Calculated properties

1. rhombohedral Y2Ir3Zn (space group R-3m), neutral O_{i}, supercell of 24 atoms: PBEsol+U density of states within about 0.4 eV of the Fermi energy 0.667 states/eV per atom
2. Zn4SbPN6 (space group Cm): MS-B86bl volume 12 Å3/atom
3. tetragonal Cd2Hg2ZnTe5 (space group I-4m2), (1 0 0) surface plane, thickness t = 9.1 Å: PBEsol theoretical minimum direct energy gap 0.923 eV
4. tetragonal TiNbRuAl5 (space group P4/mmm): SOGGA volume 15 Å3/atom
5. MgScZrIr (space group F-43m): PBEsol modulus of rigidity (Hill average) 46.60 GPa, modulus of elasticity (Hill average) 124.4 GPa, C11 177.6 GPa, C12 99.62 GPa, C44 52.47 GPa, polycrystalline Poisson's ratio ν (Hill average) 0.335
6. monoclinic Cu2Al2S3Te (space group C2), Sb_{Te}, 1-in-4 replacement: PBEsol theoretical largest energy gap near the Fermi level 0.932 eV, theoretical E_gap (HOMO-LUMO) 0.000 eV
7. monoclinic LaY2Lu3N6 (space group C2/m): WC (remark: doubtful: it includes the strain energy of another functional's geometry) formation energy referenced to the C2/m phases of LaY5N6 and LaLu5N6 7.484 meV per atom
8. Co6NiCu3 (space group P3m1): PBEsol density of states within about 0.4 eV of the Fermi energy 0.943 states/eV per atom, degree of spin polarisation around EF -55.13 %, maximum local spin moment 1.645 Bohr magnetons
9. rhombohedral SrCa2Mg9 (space group R-3m), neutral V_{Mg} (site 3 of 3), supercell of 48 atoms: r2SCAN density of states within about 0.4 eV of the Fermi energy 0.578 states/eV per atom
10. orthorhombic Cd3ZnSe2Te2 (space group Pmm2), neutral V_{Cd} (site 3 of 3), supercell of 32 atoms: HSE06 theoretical largest energy gap near the Fermi level 1.436 eV, theoretical E_gap (HOMO-LUMO) 1.436 eV
11. BaLaZn2Si2 (space group P-3m1), Rb substituting for Ba, 11.1% Rb: r2SCAN density of states within about 0.4 eV of the Fermi energy 0.423 states/eV per atom
12. monoclinic Sr2NbN3 (space group C2/c): r2SCAN+D3(BJ)-ATM enthalpy of formation -1.3 eV per atom